Ca$_{2}$MgRh$_{5}$B$_{2}$ (P4/mbm) by DFT-r2SCAN -> ħω_p 4.20 eV, rms band velocity at the Fermi level 5.48 ×10⁵ m/s, λ × ρ$_{0}$ 16.5 ×10⁻¹⁶ Ω m², minimum unscreened plasma frequency 2.75 eV, largest principal plasma frequency 6.15 eV, ρ × λ (best axis) 8.14 ×10⁻¹⁶ Ω m²